Calculated properties

| Compound | Symmetry | Method | Shear elastic modulus [GPa] | Young's modulus E [GPa] | Poisson's ratio σ | Mass per unit volume [g cm⁻³] | Bulk modulus (K) [GPa] | Elastic anisotropy index Aᵁ | experimental value |
|---|---|---|---|---|---|---|---|---|---|
| ZrNb2C2 | Immm | r2SCAN meta-GGA | 135 | 332 | 0.23 | 7.06 | 201 | 0.51 | - |
| La₆Sb₃As₂Te | No. 12 | r2SCAN+rVV10 | 36.7 | 92.1 | 0.26 | 6.24 | 62.8 | 1.4 | - |
| Sc₅Sb₄Te | No. 71 | r2SCAN+rVV10 | 44.0 | 110 | 0.25 | 5.55 | 72.1 | 0.91 | - |
| InCoY₃ | No. 2 | r2SCAN meta-GGA | 26.6 | 68.7 | 0.29 | 5.61 | 54.0 | 0.26 | - |
| MgAu8Ga2 | P-1 | r2SCAN meta-GGA | 24.8 | 69.7 | 0.40 | 14.9 | 117 | 1.4 | - |
| W₂VAlO₈ | No. 13 | r2SCAN+U | 105 | 272 | 0.30 | 7.63 | 230 | 0.29 | - |
| InZnRh₂ | No. 123 | r2SCAN meta-GGA | 81.4 | 212 | 0.30 | 10.7 | 181 | 0.51 | - |
| YSr₄Te₅ | No. 87 | r2SCAN+rVV10 | 25.7 | 64.1 | 0.24 | 5.13 | 41.9 | 1.4 | - |
| Ru₃Ti₂Y | No. 123 | r2SCAN meta-GGA | 80.4 | 210 | 0.31 | 8.43 | 182 | 0.55 | - |
| B20 AlPd | - | r2SCAN meta-GGA | 73.8 | 193 | 0.31 | 7.70 | 166 | 0.02 | AlPd (rhombohedral, R-3): density 7.75 g/cm³ (298 K, X-ray density, X-ray diffraction) |
| CaCu2Si | R-3m | r2SCAN meta-GGA | 37.7 | 96.9 | 0.28 | 4.54 | 69.7 | 3.6 | - |
| Co4CuAl5 | P4/mmm | r2SCAN meta-GGA | 113 | 276 | 0.23 | 6.17 | 168 | 0.57 | - |